## Sn<sub>3</sub>S<sub>4</sub>Se<sub>2</sub>, neutral vacancy on the Se sublattice in a sheet, supercell of 27 atoms
PBEsol+D3(BJ) results
EA: 5.04 eV

## rhombohedral BaCuZnAl [R3m, rhombohedral], substitutional Cd on the Al site, 1 of 8 replaced
PET-MAD-S 1.6 (machine-learned potential) results
ΔE<sub>sub</sub>: 0.37 eV

## tetragonal Cu<sub>3</sub>SiTe<sub>4</sub> [I-42m, tetragonal], substitutional Li on the Cu site (site 2 of 2), 1 of 12 replaced
GGA-PBEsol results
ΔE<sub>sub</sub>: -1.03 eV

## InGa4P5 [I-4m2], (100) surface, 7.8 Å film
GGA-PBEsol results
computed direct gap E<sub>g</sub>,dir: 1.460 eV

## trigonal Ti<sub>3</sub>Pt<sub>2</sub>NiSi<sub>3</sub> (11-20) surface [P3m1, trigonal], 8.1 Å thick film
HSE results
computed direct gap E<sub>g</sub>,dir: 0.408 eV

## SrCu2B2O6 [I4/mcm], Ba substituting for Sr, 1 in 4
r²SCAN+D3(BJ) results
remark: not the ground state
net spin magnetic moment per cell: 8 μ_B
largest single-site spin moment (m<sub>max</sub>): 0.669 μ_B

## cubic TaRuFeAl (110) surface [F-43m, cubic], 12.7 Å thick film
PET-OMat-S+D3(BJ) (machine-learned potential) results
surface energy: 3.32 J/m2

## Fr2Tl3I5 [C2/m], (010) surface, 5.1 Å film
HSEsol results
computed direct gap E<sub>g</sub>,dir: 3.946 eV

## hexagonal TaCo<sub>3</sub> (10-10) surface [P6<sub>3</sub>/mmc, hexagonal], 8.8 Å thick film
GGA-PBEsol results
surface energy: 3.18 J/m2

## orthorhombic Nb<sub>8</sub>RuAl<sub>3</sub>C<sub>4</sub> [Imm2, orthorhombic], neutral vacancy on the C sublattice (site 2 of 2), supercell of 32 atoms
rMS-RPBEl results
density of electronic states g(E) within roughly 0.4 eV on either side of the Fermi level: 0.497 states/eV per atom

## orthorhombic ZrTl<sub>2</sub>Ga [Fmmm, orthorhombic]
PET-MAD-S 1.6 (machine-learned potential) results
C<sub>44</sub>: 29.38 GPa
Hill-averaged Poisson ratio: 0.288
polycrystalline longitudinal sound velocity: 3.310 km/s
S-wave velocity of the polycrystalline material: 1.805 km/s
elastic Debye temperature θ<sub>D</sub>: 214.6 K

## orthorhombic Nb<sub>2</sub>Pd<sub>2</sub>SiGe [Pmn2<sub>1</sub>, orthorhombic]
MS1 results
remark: doubtful: it includes the strain energy of another functional's geometry
enthalpy of formation: -0.66 eV atom⁻¹

## tetragonal BaCa<sub>3</sub>Mg<sub>4</sub>P<sub>4</sub>H<sub>4</sub> [I4mm, tetragonal]
r²SCAN results
directionally averaged hole effective mass (harmonic mean): 1.093 m_0
mixing enthalpy with respect to P4/nmm BaMgPH and P4/nmm CaMgPH: 12.87 meV/atom

## orthorhombic Sr<sub>2</sub>Sc<sub>2</sub>Ag<sub>2</sub>Te<sub>3</sub>Se<sub>3</sub> [Amm2, orthorhombic]
r²SCANh results
remark: doubtful: it includes the strain energy of another functional's geometry
mixing enthalpy with respect to Cmcm SrScAgTe<sub>3</sub> and Cmcm SrScAgSe<sub>3</sub>: 17.01 meV/atom

## tetragonal Cu<sub>3</sub>VS<sub>4</sub> [I-42m, tetragonal], neutral vacancy on the vanadium sublattice, 32-atom host supercell, chemical potentials taken from the elemental phases
vdW-DF2 results
remark: doubtful: it includes the strain energy of another functional's geometry
formation energy E<sub>f</sub>: 3.93 eV

## ScZrP2 [P4/mmm]
GGA-PBEsol results
enthalpy of formation: -1.53 eV atom⁻¹

## Gd3Ag3Si2Ge [P-62m]
r²SCAN results
total magnetic moment per atom: 2.35 μB/atom

## monoclinic PtTa<sub>2</sub>S<sub>6</sub> [C2/m, monoclinic]
vdW-DF-cx results
density of electronic states g(E) within roughly 0.4 eV on either side of the Fermi level: 0.131 states/eV per atom

## TaRuCoZn [F-43m]
GGA-PBEsol results
compression modulus: 241 GPa

## monoclinic RbKSe<sub>5</sub> [Cm, monoclinic], neutral vacancy on the K sublattice, 28-atom host supercell, chemical potentials taken from the elemental phases
HSE results
remark: doubtful: it includes the strain energy of another functional's geometry
formation energy E<sub>f</sub>: 2.97 eV

## tetragonal Mn<sub>2</sub>Ni<sub>4</sub>Au<sub>2</sub>N [I4/mmm, tetragonal]
SevenNet-l3i5 (machine-learned potential) results
remark: not the ground state
atomic volume: 12.6 Å³/atom

## tetragonal Sr<sub>5</sub>MgIn<sub>4</sub> (110) surface [P4/mmm, tetragonal], 8.6 Å thick film
SCAN+rVV10 results
work function: 3.28 eV

## rhombohedral PdRhSe<sub>3</sub> [R-3, rhombohedral]
GGA-PBEsol results
density of electronic states g(E) within roughly 0.2 eV on either side of the Fermi level: 0.613 states/eV per atom
shear modulus (VRH average): 26.61 GPa
polycrystalline Young's modulus (Hill): 74.26 GPa
C<sub>11</sub>: 173.5 GPa
C<sub>12</sub>: 108.0 GPa
C<sub>13</sub>: 102.4 GPa

## trigonal Pb<sub>2</sub>CdSeTe<sub>2</sub> (11-20) surface [P3m1, trigonal], 8.7 Å thick film
HISS results
computed E<sub>gap</sub>: 1.70 eV